{"compound": "α-quartz SiO₂(0001) surface with a coverage of 9.7 F per nm²", "system": "etch step (*O)SiF3 + Cl(g) → *O• + SiClF3(g) (Cl• breaking the last Si-O back bond, from the Si side; once the site has reacted with 1 HF), surface area of 1.44 nm² per cell", "method": "RPBE//r2SCAN+rVV10", "remark": "r2SCAN+rVV10 missed its lab check on barriers; semilocal DFT tends to lower or remove radicals' barriers", "energy barrier from the adsorbed state [eV]": 1.13, "E_TS − E_products(ads) [eV]": 0.53, "overall activation energy with desorption included, taken as the largest climb from any state to a later one [eV]": 1.23}